Computed values

bare wurtzite ZnO(10-10), etch step PF3(g) → F (on 2 Zn) + PF2 (on 1 O and 1 Zn) (PF3 breaking its P-F bond), 1.34 nm² cell
functional: HSE06-D3(BJ)//r2SCAN+rVV10
remark: not checked against measurements; the path starts from an adduct; the saddle covers only a later part of the step
energy barrier measured from the path's initial state: 0.07 eV
E(TS) − E(separated reactants): -1.48 eV

amorphous In-Ga-Zn oxide (In:Ga:Zn = 3:1:1), O atom (bonded to 3 In at 2.07 to 2.12 Å), defect-free, quenched sample 2
functional: r²SCAN
remark: such values missed their lab check; a learned potential made the glass
¹⁷O C_Q: 6.09 MHz
EFG asymmetry parameter η: 0.27

the gas-phase dissociative electron attachment e⁻ + AgCp → Ag⁻ + Cp
functional: CCSD(T)//ωB97X-D3(BJ)
remark: not checked against measurements
0 K thermochemical threshold energy: 0.30 eV

gaseous In(NCO)2, name: bis(isocyanato)indium
functional: ωB97M-V//ωB97X-D3(BJ)
remark: not checked against measurements
IE_v: 9.09 eV
AIE: 8.08 eV
E(neutral) − E(anion) with both at the neutral equilibrium geometry: 2.88 eV
adiabatic electron affinity EA_ad: 3.55 eV
anion vertical detachment energy: 4.10 eV

Mo(110) (clean surface), reaction Mo(NtBu)2(NMe2)2 → Mo(NtBu)(NMe2)2* + NtBu* (Mo(NtBu)2(NMe2)2 = bis(tert-butylimido)bis(dimethylamido)molybdenum) at a full inhibitor layer of acetic acid (bound by AcOH → C2H3O* + O* + ½ H2; 3.9 per nm²), less one molecule per cell,, 1.54 nm² cell, gas at 10 Pa
functional: transition-state theory on optB88-vdW//r2SCAN+rVV10
remark: not checked against measurements; from a constrained structure, not a true saddle; the inhibitors move aside, over an unknown barrier; with estimated vibrations
activation energy for reaction out of the adsorbed state from the Arrhenius equation at 250 °C: 1.76 eV
decadic logarithm of the rate coefficient in s⁻¹ for reaction out of the adsorbed state at 250 °C: -7.4
log10 of the back-reaction rate constant in s⁻¹ at 250 °C: -5.3
log10 of the reaction probability per surface collision at 250 °C: -14.3

4H-SiC(000-1) with single-bilayer steps and hydrogen passivation everywhere but the reaction site, reaction SiHCl3(g) → SiCl3* + H* (dissociative adsorption; SiCl3 goes to the C atom and H to the Si atom) at an atom of a step's edge and a top atom bonded to it (bare Si and bare C), 2.62 nm² cell
functional: HSE06-D3(BJ)//r2SCAN+rVV10
remark: not checked against measurements
binding energy before reaction (negative if bound): -0.69 eV
energy change on going from the separated reactants to the product: -3.50 eV

amorphous InGaZnO4 with 6.9 OH per nm², reaction O-H* + Ru(tmm)(CO)3 → O-Ru(CO)3(tmm·H)* (Ru(tmm)(CO)3 = tricarbonyl(trimethylenemethane)ruthenium) at a full inhibitor layer of (dimethylamino)trimethylsilane (bound by SiMe3(NMe2) + H* → SiC3H9* + C2H7N; 3.4 per nm²), less one molecule per cell,, 1.16 nm² cell
functional: r2SCAN+rVV10
remark: not checked against measurements; from a constrained structure, not a true saddle; one patch of a glass that a learned potential made; the slab has a lower form; the true top may be higher
apparent barrier (transition state vs. separated reactants): 1.25 eV
barrier height measured from the adsorbed state: 1.86 eV
ΔETS, inhibited minus uninhibited surface, each at its best site: 0.96 eV

gaseous bis(1-dimethylamino-2-methyl-2-propoxo)nickel (Ni(dmamp)2), C atom (bonded to 3 H and C; one of 4 alike), isolated molecule
functional: r2SCAN ΔSCF on r2SCAN+rVV10 geometries
remark: its lab check passed, but lacked some of these elements
C 1s ionization potential (IP, relative to vacuum, aligned to one experimental line): 289.75 eV
C 1s XPS peak shift in binding energy, referenced to C with 4 bonded H neighbours in CH4 vapour: -1.09 eV
initial-state contribution to the carbon 1s chemical shift from carbon with 4 bonded hydrogen neighbours in CH4 vapour: -0.14 eV
electronic relaxation part of the carbon 1s XPS shift, referenced to C attached to 4 H in CH4 vapour: -0.95 eV

Al-doped rutile TiO2 with 2 Al replacing Ti and 1 O vacancy per 16 formula units, lowest arrangement found, (001) film at +2% biaxial strain, space group Cm, the ideal rutile cell's axes a ≤ b
functional: LDA
remark: not checked against measurements; the rutile cell can't hold a distortion that may lower it; undoped rutile TiO2 comes out much too soft; includes local shifts around the defects
average polar displacement of Ti along a: 0.034 Å
site-averaged Ti polar displacement δb: 0.034 Å
mean Ti polar displacement along the c axis: 0.020 Å

alpha-quartz silica, Zr_Si-O_i complex, charge 0, C1 symmetry, atom: the defect's O, with 1 O and 1 Zr as neighbours
functional: RPBE at r2SCAN's lattice
ωE (stiffest axis, all other atoms clamped): 592 cm^-1

F substituting for O at the 180° domain wall on (100) in ferroelectric orthorhombic (Pca2_1) HfO2, with the tetragonal pattern reversed and the polar layers in register, charge +1, defect at (0.25, 0.75, 0.25) of the non-polar parent's cell, 3-fold O site, one defect per 51 Å² of wall
functional: HSE06 on r2SCAN+rVV10 geometries
remark: not checked against measurements; uncorrected for its images' field, which can attract the wall
absolute domain-to-domain energy difference of the defect: 0.003 eV

V_O defect in the interface region of a-HfO2 on a-InGaZnO4, 0.9 Å into the amorphous InGaZnO4 from interface 2, at a site bonded to 2 Ga + 1 Hf
functional: HISS
remark: one site in one model; shallow levels aren't counted; a nearby site is lower; a lower state of another sort isn't counted; a lower structure may be missing
stable charge state across the a-InGaZnO4 band gap: 2 e

reaction MoCl5* + Si* → MoCl4* + SiCl* on Si-terminated Mo5Si3(110)
functional: rev-vdW-DF2
remark: further bonds break past the saddle
Mo-Cl bond length in the transition state (breaking bond): 4.17 Å
Cl-Si bond length in the transition state (forming bond): 2.17 Å
magnitude of the imaginary frequency at the transition state in the rigid-slab approximation: 55 cm^-1
q_ads(TS), net Bader charge: -1.22 e
ZPE(TS) − ZPE(reactant state): -0.01 eV

Ir(111) with one top-layer Ir atom replaced by Rh
functional: rev-vdW-DF2
remark: this method missed its lab check on pure metals
Rh_Ir defect formation energy with chemical potentials from solid Rh and solid Ir: -0.13 eV
seg. energy (ref. like site at depth 4.4 Å, negative favors this site): -0.04 eV

CH2CNHCH2 adsorbed on the Ni(111) surface
functional: optB88-vdW//rev-vdW-DF2
remark: the same calculation in rev-vdW-DF2 missed its lab check
formation energy relative to CH4(g), NH3(g) and H2(g): 3.21 eV

V_O defect in the interface region of a-HfO2 on a-InGa3Zn2O8, 2.0 Å into the amorphous HfO2 from interface 1, total charge +1, reaction: H in the O vacancy → the vacancy + H on a nearby anion
functional: r²SCAN
remark: one path at one site in one model; may include a change elsewhere in the stack; not checked against measurements
forward activation energy: 1.60 eV

Ta2Be (I4/mcm)
functional: HSE
remark: not checked against measurements
total Fermi surface area, summed over both spins: 23.0 Å⁻²
mean Fermi velocity vF: 5.25 ×10⁵ m/s
g(EF), electronic density of states per atom at the Fermi level: 0.440 states/(eV atom)

Ca:ZrO2 in the antipolar Pbca phase, 3.12 cation% Ca, with compensating V_O on 1.56% of O sites, clamped to the polar phase's (111) plane at +1% biaxial strain, in its own lowest orientation, one quasi-random Zr31CaO63 cell
functional: r²SCAN
remark: not checked against measurements
minimum pseudocubic lattice parameter: 5.084 Å
median of the three pseudocubic lattice parameters: 5.136 Å
longest pseudocubic axis: 5.304 Å

(2×1) Ge(100) with one hydrogen atom chemisorbed on each atom of the surface dimers, etch step (*Ge)2(*GeH)GeH + HBr(g) → (*Ge)2GeHBr + *GeH2 (HBr breaking the Ge-Ge dimer bond), 1.28 nm² cell
functional: HSE06-D3(BJ)//r2SCAN+rVV10
remark: not checked against measurements
binding energy of the reactant to the surface (negative if bound): -0.22 eV
E_rxn (product minus isolated reactants): -0.79 eV

diamond (carbon), Fe_i, neutral, 2 unpaired electrons, 1e20 defects/cm³
functional: PBEsol (partly with r2SCAN force constants) + T-matrix and Boltzmann transport
remark: the same calculation in r2SCAN missed its lab check; leaves out scattering by the defect's spin or reorientation; from a small supercell, whose images affect the defect strongly
relative lowering of the 300 K lattice thermal conductivity: 82 %
300 K thermal resistivity rise due to defects: 2.0 m K/kW

anatase TiO2 with 2 Sc for Ti and 1 O vacancy in 16 formula units, lowest arrangement found, stress-free
functional: LDA
remark: the same calculation in r2SCAN+rVV10 missed its lab check; the rutile cell can't hold a distortion that may lower it; these methods wrongly put other TiO2 phases below rutile
E_rel (rutile reference): -18.2 meV per formula unit

antipolar Pbca HfO2 (001) slab in vacuum (6 cation layers), indexed on a 10.0 × 5.2 × 5.0 Å cell, with 5 H2O taken up on each face per 52 Å² cell
functional: r2SCAN+rVV10
remark: not checked against measurements
interlayer relaxation between cation layers 1 and 2 relative to the bulk (numbered from the surface, averaged over both faces): -7.5 %
interlayer relaxation between cation layers 2 and 3 relative to the bulk (numbered from the surface, averaged over both faces): 1.4 %
interlayer relaxation between cation layers 3 and 4 relative to the bulk (numbered from the surface, averaged over both faces): 0.4 %

amorphous 2:1:1 indium-gallium-zinc oxide, O atom (bonded to 2 In, 1 Ga and 1 Zn; to 1 In, 1 Ga and 1 Zn without the defect; 3.57 Å from the defect) at an O vacancy holding one H (charge -1; as H on metal; the missing O was bonded to 2 In and 2 Zn; nearest metals Zn at 1.5 Å, Zn at 2.1 Å, In at 2.5 Å, In at 2.5 Å and In at 2.9 Å)
functional: r²SCAN
remark: such values missed their lab check; a learned potential made the glass; it may ionize in a larger cell; metals trap two of the electrons, and in HSE06 such forms are almost never as stable as charge +1; includes a lasting rearrangement of the glass
¹⁷O C_Q: -3.02 MHz
EFG asymmetry parameter η: 0.76

gas-phase dissociation Ir(cod) → Ir + cod, cod: 1,5-cyclooctadiene
functional: B2GP-PLYP-D3(BJ)//ωB97X-D3(BJ)
remark: not checked against measurements; includes a large, rough spin-orbit shift
BDE(0 K): 3.52 eV